According to HSE, Rh₃CoMg₄Si₂ (space group Amm2) (remark: doubtful: it includes the strain energy of another functional's geometry) has an energy of mixing from Mg2Co2Si and Mg2Rh2Si in the P4/mbm structure of 7.423 meV/atom.